First-principles data

formula; space group; functional; In 5s orbital occupancy per atom; centroid of the occupied In 5s PDOS (E_VBM = 0) [eV]; In 5p orbital occupancy per atom; Sb 5s orbital occupancy per atom; centroid of the occupied Sb 5s PDOS (E_VBM = 0) [eV]; Sb 5p orbital occupancy per atom
rhombohedral Na2InSbCl6; R3, #146; r2SCAN+rVV10; 1.9; -1.94; 0.8; 1.9; -7.69; 1.9